harmonic transition-state theory on rev-vdW-DF2 gives the surface reaction cyclo[C(CHCH₃)CHCHCHCH](ads) → cyclo[C(CHCH₂)CHCHCHCH](ads) + H(ads) on Rh(211) (remark: this method missed its lab check on barriers) a log10 of the rate constant of the forward reaction in s⁻¹ at 200 °C of 9.9, a log10 of the rate constant of the forward reaction in s⁻¹ at 300 °C of 10.3, a log10 of the rate constant of the forward reaction in s⁻¹ at 400 °C of 10.6, a log10 of the reverse rate constant in s⁻¹ at 300 °C, per site at unit coverages of 6.4 and a common logarithm of the reaction probability per molecule striking the surface from the gas at 300 °C of 0.0.

harmonic transition-state theory on r2SCAN+rVV10//rev-vdW-DF2 predicts that the reaction MoBr* → Mo* + Br* on Mo/N-terminated β-Mo2N(001) (remark: the same calculation in rev-vdW-DF2 missed its lab check on barriers) has a log10 of the rate constant of the forward reaction in s⁻¹ at 200 °C of 8.7, a log10 of the rate constant of the forward reaction in s⁻¹ at 300 °C of 9.4, a log10 of the rate constant of the forward reaction in s⁻¹ at 400 °C of 9.8 and a log10 of the reverse rate constant in s⁻¹ at 300 °C, per site at unit coverages of 11.6.